Computed values

Formula & Space group & System & Theory & (S²σ/τ)_max at T = 300 K [×10¹⁰ W/(m K² s)] & (S²σ/τ)_max at T = 600 K [×10¹⁰ W/(m K² s)] & (S²σ/τ)_max at T = 900 K [×10¹⁰ W/(m K² s)] \\
\hline
ordered Cd$_{0.5}$Zn$_{0.5}$Se & Cm, no. 8 & free holes & HSE06 + SOC & 6.6 & 22 & 42 \\